{"formula": "GdInIr", "sg": "P31m", "case": "Mn on the Ir site (next to 6 Gd and 3 In), 1-in-9 replacement", "xc": "r2SCAN", "N(E) within ~0.4 eV of E_F [states/eV per atom]": 0.666, "spin polarization near the Fermi level [%]": 2.47, "M_tot per cell [μB]": 69.83, "largest local magnetic moment (spin contribution) [μB]": 7.149}
{"formula": "CoGaRuZr", "sg": "F-43m", "case": "neutral Zr-on-Ga antisite, simulation box of 32 atoms", "xc": "rMS-RPBEl", "N(E) within ~0.4 eV of E_F [states/eV per atom]": 0.406}
{"formula": "Au8CdInSb6", "sg": "Immm", "xc": "SOGGA", "remark": "doubtful: it includes the strain energy of another functional's geometry", "E_form [eV atom⁻¹]": -0.02}
{"formula": "Sr6PdNi", "sg": "P-31c", "xc": "optB88-vdW", "calculated ε(lowest unoccupied) − ε(highest occupied) [eV]": 0.000}
{"formula": "GaIn2Te3", "sg": "I4/mmm", "case": "(100) surface, 6.4 Å thick film", "xc": "LDA", "vacuum work function [eV]": 4.85}
{"formula": "C3CrTaZr", "sg": "Imm2", "xc": "PBEsol+DMFT", "max. long-lived d moment (PM state) [μB]": 2.009, "largest instantaneous d-shell moment m_inst [μB]": 2.606}
{"formula": "La8GeP3Te4", "sg": "R-3m", "xc": "PBEsol", "N(E) within ~0.4 eV of E_F [states/eV per atom]": 0.375}
{"formula": "ordered Bi2Te0.5S2.5", "sg": "Pmn21", "xc": "HSE06+D3", "cell volume per atom [Å^3/atom]": 26.9}
{"formula": "HfSSe9Sn4", "case": "P on the Se site (site 2 of 9) in a sheet, 1-in-18 replacement", "xc": "r2SCAN+rVV10", "remark": "doubtful", "M_tot per cell [μB]": 0.333, "largest local magnetic moment (spin contribution) [μB]": 0.134}
{"formula": "GaIn3N5Sc", "sg": "Imm2", "case": "(100) surface, 5.2 Å thick film", "xc": "HISS", "remark": "doubtful: the cells may differ in a second way, such as a distortion that only some of them made, so their differences needn't come from the stated change", "calculated direct band gap [eV]": 1.256}
{"formula": "chalcopyrite cadmium germanium phosphide", "sg": "I-42d", "case": "Nb on the Ge site, 1-in-8 replacement", "xc": "r2SCAN+D3(BJ)-ATM", "calculated ε(lowest unoccupied) − ε(highest occupied) [eV]": 0.252}
{"formula": "FO4PV", "sg": "P-1", "case": "neutral P-on-vanadium antisite (site 2 of 2), simulation box of 28 atoms", "xc": "r2SCAN", "M_tot per cell [μB]": 4, "largest local magnetic moment (spin contribution) [μB]": 1.202}
{"formula": "Ge3Ti5", "sg": "P63/mcm", "xc": "HSEsol", "N(E) within ~0.4 eV of E_F [states/eV per atom]": 0.419}
{"formula": "AuPd2Zn6", "sg": "P-62m", "xc": "PBEsol", "remark": "without LO-TO splitting", "highest Γ-point phonon frequency [cm^-1]": 205}
{"formula": "Ba7Bi3O2", "sg": "I4/mmm", "case": "neutral B interstitial defect, 24-atom cell, μ_i = μ_i(pure element)", "xc": "PBEsol", "energy of formation [eV]": 2.17}
{"formula": "La6P5S", "sg": "C2/m", "xc": "MACE-MPA-0 (machine-learned potential)", "compression modulus [GPa]": 73}
{"formula": "Ge4MgPd3Sr2", "sg": "P-4m2", "case": "neutral Mg-on-Pd antisite (5-fold site), 30-atom cell, μ_i = μ_i(pure element)", "xc": "optB88-vdW", "remark": "doubtful: it includes the strain energy of another functional's geometry", "energy of formation [eV]": 1.18}
{"formula": "YC2 (yttrium dicarbide)", "sg": "C2/m", "case": "neutral vacancy on the C sublattice (next to 2 C), simulation box of 24 atoms", "xc": "HSE06", "N(E) within ~0.4 eV of E_F [states/eV per atom]": 0.084}
{"formula": "BeCdHg6Se8", "sg": "P-42m", "case": "neutral vacancy on the Se sublattice (next to 1 Be), simulation box of 32 atoms", "xc": "HSE06", "calculated largest energy gap near the Fermi level [eV]": 1.202, "calculated ε(lowest unoccupied) − ε(highest occupied) [eV]": 1.202}
{"formula": "CdZnSSe", "sg": "R3m", "case": "neutral Se vacancy (site 3 of 4), 48-atom cell, from the pure elements", "xc": "LDA", "remark": "doubtful: it includes the strain energy of another functional's geometry", "energy of formation [eV]": 2.46}
{"formula": "In3Ru", "case": "thin film exposing the (100) face, roughly 7 angstroms thick", "xc": "PBEsol", "remark": "doubtful", "vacuum work function [eV]": 4.06}
{"formula": "ordered PbS0.5Te0.5", "sg": "Pmc21", "case": "Ga on the Pb site (6-fold site), 1-in-16 replacement", "xc": "r2SCAN", "substitutional energy [eV]": 0.76}
{"formula": "Ba5Cr5O14", "sg": "P-3m1", "case": "F on the O site (2-fold site), 1-in-14 replacement", "xc": "PBEsol", "remark": "not the ground state", "substitutional energy [eV]": -0.35}
{"formula": "NiAs-type scandium monotelluride", "sg": "P63/mmc", "case": "Ag on the Sc site, 1-in-18 replacement", "xc": "r2SCAN", "remark": "doubtful: it includes the strain energy of another functional's geometry", "substitutional energy [eV]": 1.44}